Calculated properties

Ca3YZr2N6 (space group C2/m) by r2SCAN meta-GGA => elastic constant C44 88.6 GPa, elastic constant C55 89.6 GPa, elastic constant C66 110 GPa, elastic constant C15 -2.8 GPa, elastic constant C25 2.9 GPa, elastic constant C35 -0.1 GPa
YAgW₂O₈ (space group P2/c, monoclinic) by r2SCAN meta-GGA => elastic constant C11 216 GPa, elastic constant C12 77.0 GPa, elastic constant C13 110 GPa, elastic constant C22 130 GPa, elastic constant C23 73.3 GPa, elastic constant C33 194 GPa
HfRuAl₃ (space group Pm3̄m, cubic) by r2SCAN meta-GGA => elastic constant C11 215 GPa, elastic constant C12 119 GPa, elastic constant C44 98.4 GPa
CaLaIn₂ (space group I4/mmm, tetragonal) by r2SCAN meta-GGA => elastic constant C11 82.5 GPa, elastic constant C12 16.0 GPa, elastic constant C13 37.7 GPa, elastic constant C33 73.2 GPa, elastic constant C44 29.1 GPa, elastic constant C66 28.0 GPa
V₂FeRu₃ (space group P4/mmm, tetragonal) by r2SCAN meta-GGA => elastic constant C11 386 GPa, elastic constant C12 188 GPa, elastic constant C13 176 GPa, elastic constant C33 371 GPa, elastic constant C44 112 GPa, elastic constant C66 124 GPa
SiSe₂ (space group P2₁/c, monoclinic) by r2SCAN+rVV10 => elastic constant C44 22.4 GPa, elastic constant C55 6.1 GPa, elastic constant C66 11.5 GPa, elastic constant C15 3.8 GPa, elastic constant C25 -4.6 GPa, elastic constant C35 -9.2 GPa
AgCrTe₄ (space group P2/m, monoclinic) by r2SCAN+rVV10 => elastic constant C11 55.0 GPa, elastic constant C12 23.7 GPa, elastic constant C13 17.0 GPa, elastic constant C22 91.8 GPa, elastic constant C23 23.3 GPa, elastic constant C33 58.1 GPa
NiIrF₆ (space group R3̄, rhombohedral) by r2SCAN+U => elastic constant C11 73.3 GPa, elastic constant C12 10.1 GPa, elastic constant C13 40.3 GPa, elastic constant C33 98.8 GPa, elastic constant C44 49.7 GPa, elastic constant C14 -22.4 GPa